DFT results

[r²SCAN+rVV10] am-InGaZnO₄ with a surface OH concentration of 6.9 per nm², Cl atom (in Cl3Si; bonded to Si; one of 3 alike) of reacted SiCl4 (split into Cl3Si (on O) and Cl (on Ga)), at a coverage of 0.86/nm² (remark: one small patch, and a learned potential made the glass; the surface is metastable, as it has a lower form; other products may be lower): d(Cl–Si) = 2.06 Å, height h above the top non-H atom of the adsorbate-free slab = 1.2 Å
[r²SCAN+rVV10] pristine (0001) facet of α-phase Al₂O₃, Cl atom (in CH3Cl2Si; bonded to Si) of reacted SiMeCl3 (split into CH3Cl2Si (on Al and O) and Cl (on Al)), at a coverage of 0.73/nm² (remark: other products may be lower): d(Cl–Si) = 2.04 Å, height h above the top non-H atom of the adsorbate-free slab = 2.7 Å
[r²SCAN+rVV10] Ru(0001) with a quarter monolayer of atomic oxygen adsorbed at hcp hollows in a (2×2) arrangement, Cl atom (bonded to Si; one of 3 alike) of intact adsorbed SiCl4, at a coverage of 0.99/nm² (remark: at best metastable, as a reacted form is lower): d(Cl–Si) = 2.01 Å, height h above the top non-H atom of the adsorbate-free slab = 2.6 Å
[r²SCAN+rVV10] β-Si3N4(0001) with 6.0 NH2 and 6.0 NH per nm², Cl atom (in ClHSi; bonded to Si) of the adsorbed product of the step N-SiH2Cl* + H → N-SiHCl* + H2 (earlier: SiH2Cl2 binds at N-H and loses Cl as HCl), coverage 0.67 per nm² (remark: the product may have lower forms): d(Cl–Si) = 2.09 Å, height h above the top non-H atom of the adsorbate-free slab = 2.7 Å
[HSE06 at r²SCAN's lattice] diamond cubic Si in Fd-3m, S on Si's site next to interstitial Cl, charge +1, Cs symmetry: bond length r(Cl–Si) at the defect centre (64-site cell, one-point Brillouin-zone sampling) = 2.057 Å, average S–Si bond length (3 bonds of the defect S, 64-site supercell, single k-point) = 2.319 Å